Calculated properties

Formula & Symmetry & Theory & Density of states at the Fermi energy [per eV per atom] \\
\hline
Ir2B3 & P63/mmc & r2SCAN meta-GGA & 0.21 \\
Ga$_{9}$MgLa$_{10}$O$_{30}$ & #2 & r2SCAN meta-GGA & 0.35 \\
Rb4ThPu3Se8 & R-3m & r2SCAN+rVV10 & 0.59 \\
RuNi$_{12}$Fe$_{3}$ & #123 & r2SCAN meta-GGA & 0.69 \\
ordered Ba$_{1.5}$Ca$_{1.5}$Ag$_{2}$ & #38 & r2SCAN meta-GGA & 0.79 \\
Ca5MgCu2 & Immm & r2SCAN meta-GGA & 0.65 \\
La2RhPdP2 & P-6m2 & r2SCAN meta-GGA & 0.26 \\
PdInTe4 & C2/m & r2SCAN+rVV10 & 0.46 \\